Calculated properties

Formula	Space group	Case	Method	Remark	Surface energy [J/m²]
(001) ZrTi4N5 surface	#87	d_slab = 8.6 Å	r2SCAN	-	1.46
HfNb2Zr3C3N3	P31m	(10-10) surface, 4.8 Å film	r2SCAN	doubtful: it includes the strain energy of another functional's geometry	2.93
(110) HfTiGe2Si2 surface	#22	d_slab = 4.4 Å	AM05	doubtful: it includes the strain energy of another functional's geometry	1.39
(100) Te5Se surface	#5	d_slab = 17.6 Å	LDA	-	0.62
(110) HfTiO4 surface	#141	d_slab = 7.1 Å	PET-OMAD-S (machine-learned potential)	-	1.00
(110) MoSi2-type Au2Al surface	-	d_slab = 4.7 Å	PBE	doubtful: it includes the strain energy of another functional's geometry	0.75
(110) La2Co3 surface	#64	d_slab = 4.3 Å	MACE-MPA-0 (machine-learned potential)	-	0.82
(111) NiAg3 surface	#221	d_slab = 11.3 Å	PBEsol	-	1.17
(11-20) B3PAsSb surface	#156	d_slab = 3.4 Å	WC	doubtful: it includes the strain energy of another functional's geometry	1.11
(11-20) ThHg2 surface	#194	d_slab = 9.7 Å	PBEsol	-	1.20
(010) Ru4CoNiAl6 surface	#65	d_slab = 6.2 Å	r2SCAN	doubtful: it includes the strain energy of another functional's geometry	2.36
(11-20) PtNiTe2 surface	#160	d_slab = 7.8 Å	PBEsol	-	0.81